Computed values

Task: estimate the HSE06 on r²SCAN geometries result for a Zn atom (bonded to 5 O; 3.58 Å from the defect) at an O vacancy (charge 0; the missing O was bonded to 1 In, 1 Ga and 2 Zn; nearest metals Ga at 1.5 Å, In at 1.9 Å, Zn at 2.4 Å, Zn at 2.5 Å and Zn at 3.6 Å) in low-density a-InGaZnO4 model with ρ = 5.24 g·cm⁻³ (remark: such values missed their lab check; a learned potential made the glass; the sign means little, as η is near 1).
Answer: ⁶⁷Zn quadrupole coupling constant (C_Q) -22.8 MHz

Q: What does rev-vdW-DF2 give for CH adsorbed on Si-terminated tetragonal MoSi2(112) precovered with 7.3 Si per nm² (1.24 nm² cell) (remark: the search may have missed a lower arrangement of the layer)?
A: The Bader net charge Q_ads is -1.94 e, the change in work function due to adsorption is -0.15 eV and the highest adsorbate normal-mode frequency (harmonic approximation) is 3009 cm-1.

Q: What does r²SCAN+rVV10//rev-vdW-DF2 give for the SiF2CH3* ⟶ SiFCH3* + F* dissociation on the mixed Ru/Si-terminated (110) facet of RuSi (CsCl type) (remark: the same calculation in rev-vdW-DF2 missed its lab check)?
A: The E_a from the adsorbed reactant is 0.92 eV.

Q: What does DFT-r2SCAN give for an O vacancy next to an O vacancy in cubic indium oxide (q = +2) (remark: such values missed their lab check, which had only other elements)?
A: The initial-state In 3d BE shift vs. pristine bulk (one atom, 1.4 Å from defect center) is 1.04 eV, the average initial-state In 3d core-level shift (CLS, binding-energy scale) from pristine bulk for 2 atoms in the shell 3.0 Å from the defect center, lower in value of the shell's 2 environments is 0.98 eV, the indium 3d initial-state chemical shift in binding energy, referenced to the perfect lattice and averaged over the 2 atoms in the higher-valued of 2 distinct sets lying 3.0 Å from the centre of the defect is 1.08 eV and the initial-state E_B(defective) − E_B(pristine) for In 3d, averaged over 2 atoms 3.7 Å from the defect center is 0.85 eV.

Q: What does transition-state theory on optB88-vdW//r²SCAN+rVV10 give for the reaction F* + aniline → NHPh* + HF on a-HfO2 with 6.7 F/nm² (1.19 nm² periodic slab, gas held at 10 Pa) (remark: r2SCAN+rVV10 missed its lab check on sticking probabilities; includes a rearrangement of the surface; one patch of a glass that a learned potential made; the slab has a lower form)?
A: The lg(r_net / s⁻¹) per site, competing pathways excluded, T = 150 °C is -14.4, the lg(r_net / s⁻¹) per site, competing pathways excluded, T = 250 °C is -9.2, the lg(r_net / s⁻¹) per site, competing pathways excluded, T = 350 °C is -7.3 and the lg(r_net / s⁻¹) per site, competing pathways excluded, T = 450 °C is -6.3.

Q: What does r²SCAN+rVV10 give for the Ru_n cluster (n = 5) adsorbed on a 1T-phase PtSe2 monolayer (lowest total energy among the structures sampled, no cluster-surface reaction) (remark: this method missed its lab check; rests on an intact structure that is metastable against reacting with the surface)?
A: The island binding energy per atom with respect to well-separated adatoms (> 0 if bound) is 0.94 eV, the energy to remove one atom from the cluster as an isolated adatom is 1.53 eV, the energy per metal atom referenced to the bulk phase of the metal is 2.70 eV, the per-atom atomization energy of the supported cluster, to free atoms and the bare surface is 3.97 eV and the dissociation energy into adsorbed 3-atom and 2-atom clusters is 3.02 eV.

Q: What does PW6B95-D3(BJ)//ωB97X-D3(BJ) give for the post-reaction complex of the ligand exchange AlH(CH3)2 + AlCl3 → AlH(CH3)Cl + Al(CH3)Cl2 in the gas phase (2S+1 = 1) (remark: not checked against measurements)?
A: The enthalpy relative to the separated reactants at 298 K is -163.6 kJ/mol.

Task: estimate the r²SCAN+rVV10 result for the reaction PH2C(CH3)3(g) → PHC(CH3)3* + H* (dissociative adsorption) at the two atoms of one dimer (bare Si and bare Si) on otherwise Cl-passivated Si(001)-2×1 surface (2.36 nm² simulation cell).
Answer: bond distance of the new P-Si bond in the product state 2.27 Å and bond distance of the new H-Si bond in the product state 1.49 Å

Task: estimate the DFT-r2SCAN result for LiNbO3 in R3c (LiNbO3-type structure, in tension along [2-1-13], other stresses relaxed).
Answer: lowest phonon frequency (of the zone-centre optical modes, negative if imaginary, at 7.5% tensile strain) 4.36 THz

Q: What does ωB97X-D3(BJ) give for gaseous SnCl3(NHtBu) (name: (tert-butylamido)trichlorotin)?
A: The r(Sn-Cl) (center to ligand) is 2.293 Å, the r(Sn-N) is 1.976 Å, the minimum Cl-Sn-Cl angle is 105 degrees, the largest Cl–Sn–Cl bond angle is 108 degrees, the θ_min(Cl–Sn–N) is 106 degrees and the ∠(Cl–Sn–N)_max is 117 degrees.

Task: estimate the r²SCAN+rVV10//rev-vdW-DF2 result for CH3CH2CH2(ads) → CH3CH2CH(ads) + H(ads) on the Ru(10-15) surface (remark: the same calculation in rev-vdW-DF2 missed its lab check).
Answer: E_a from the adsorbed reactant 0.53 eV

Task: estimate the ωB97M(2)//PBE0-D3(BJ) result for the gas-phase reaction Y(EtCp)3 + NH3 → Y(EtCp)2(NH2) + EtCpH (remark: not checked against measurements).
Answer: ΔH_rxn at 298 K 90.7 kJ/mol